Simulation summary

the gas-phase dissociative ionization e⁻ + CF3C≡CH → CF3CC + H⁺ + 2 e⁻, parent molecule: 3,3,3-trifluoropropyne by B2GP-PLYP-D3(BJ)//ωB97X-D3(BJ) (remark: this method's mean absolute error is over its lab check's limit) => thermochemical onset at 0 K 19.40 eV
dissociative attachment process e + MoBr(CO)3 → Br + Mo(CO)3⁻ in the gas phase by r²SCAN-D4//ωB97X-D3(BJ) (remark: not checked against measurements) => thermochemical onset at 0 K 1.76 eV